Calculated properties

With r2SCAN, we obtain for an O atom (of a hydroxyl; neighbours Ga at 1.90 Å (which has 4 O), Ga at 1.93 Å (4 O); H at 1.000 Å; 1.0 Å from the defect) at interstitial H (charge +1; as a hydroxyl; nearest metals Ga at 2.4 Å, Zn at 2.5 Å, Ga at 2.5 Å, Ga at 2.6 Å and Zn at 3.3 Å) in amorphous Ga-Zn mixed oxide with a molar Ga-to-Zn ratio of 2:1 (remark: not checked against measurements; a learned potential made the glass; without the cell's charged background, about 0.2 eV higher per unit of positive charge; with the core hole its sign may differ) an initial-state O 1s core-level shift (CLS) from the mean O binding energy in the defect-free film of 1.38 eV and an initial-state contribution to the O 1s binding energy shift, referenced to the same atom with no defect present of 1.86 eV.